Calculated properties

We ran a mean-field microkinetic model on r2SCAN+rVV10//rev-vdW-DF2 (worse than guessing on published processes) on the Mo(C6H6)2/H2O thermal ALD process for Mo on Mo(321) (doses: 10 Pa for 2 s then 100 Pa for 10 s, with 5 s purges) (remark: this model missed its lab check; every site acts as a step edge in the model; the precursor already loosens a ligand as it lands; the model has no sink for the precursor's carbon, so any that stays limits growth; saturation is unsure, as dense layers rebuild the surface; self-limited growth, with solid MoO2 favoured) and found that its net Mo growth per cycle (300 °C) is 1.1 atoms/nm².